According to EV93, a free-standing 2D crystal of ordered In2S1.5Se1.5 (space group No. 6) (2L) (remark: doubtful) has an IP of 3.9 eV.
According to PBEsol, YScAu2Ga2(11-20) (space group No. 164) (8.8 Å thick film) has a work function φ of 4.4 eV.
At the HSE06 level, a P_{C} center (next to 6 Ti) in ordered Zr0.5Ti1.5C (space group No. 164) (on 1 of 12 sublattice sites) shows a density of electronic states g(E) within roughly 0.4 eV on either side of the Fermi level of 0.465 states/eV per atom.
At the r²SCAN+SOC level, a Ta_{Mo} center (site 2 of 2) in K2Mo3As3 (space group No. 187) (on 1 of 12 sublattice sites) shows a density of electronic states g(E) within roughly 0.4 eV on either side of the Fermi level of 0.445 states/eV per atom.
At the r²SCAN level, V4AuSiB2 (space group No. 38) shows a calculated band-gap energy of 0.0 eV.
At the LDA level, CdZn4SSe4(1 0 0) (space group No. 119) (8.0 Å thick film) shows an IP of 5.7 eV.
According to PET-OMAD-S (machine-learned potential), IrAl3(1 1 0) (space group No. 62) (7.8 Å thick film) has an E_surf of 1.5 J/m2.
At the mBEEF level, RbHgBiBr6 (space group No. 149) shows an average electron effective mass of 0.94 mₑ.